First-principles data

Compound; Symmetry; Theory; Result
silver aluminum diselenide; P-4m2, tetragonal; DFT (r2SCAN); enthalpy of formation -0.70 eV per atom
Li2CrO2F; P-3m1, trigonal; derived from harmonic phonons (r²SCAN+U, with PBE+U's Born charges); r2SCAN+U lattice heat capacity per unit volume at 298 K in the harmonic approximation 3.68 MJ/(m³·K)